{"compound": "PbHgO3", "space_group": "R-3c", "method": "r2SCAN", "visible light transmittance of a film 200 nm thick [%]": 5}